DFT results

[GAM] chalcopyrite zinc tin phosphide in I-42d, #122, Hf_Zn, 1/8 substitution (remark: doubtful: the moment doesn't fit the electron count, so bands are partly filled on this k-mesh): net spin magnetization integrated over the cell = 0.592 μ_B, highest spin magnetic moment among all atomic sites = 0.209 μ_B
[DFT (PBEsol)] CsSiP2O7F in P2_1, #4, Sn_P (site 2 of 2), 1/8 substitution: net spin magnetization integrated over the cell = 0.998 μ_B, highest spin magnetic moment among all atomic sites = 0.241 μ_B
[DFT (PBEsol)] ordered InP0.125As0.875 in Amm2, #38, Fe_In (site 3 of 5), 1/16 substitution (remark: doubtful: the moment doesn't fit the electron count, so bands are partly filled on this k-mesh): net spin magnetization integrated over the cell = 4.205 μ_B, highest spin magnetic moment among all atomic sites = 3.030 μ_B
[DFT (PBEsol)] barium titanium iron oxide Ba3TiFe2O9 in P-3m1, #164, neutral Li_i, 30-atom simulation cell (remark: doubtful: the moment doesn't fit the electron count, so bands are partly filled on this k-mesh): net spin magnetization integrated over the cell = 14.85 μ_B, highest spin magnetic moment among all atomic sites = 3.105 μ_B